Simulation summary

monoclinic barium hexaselenodiphosphate(IV) (Ba₂P₂Se₆) (P2₁/c) / DFT (r2SCAN) / heat of formation: -1.21 eV per atom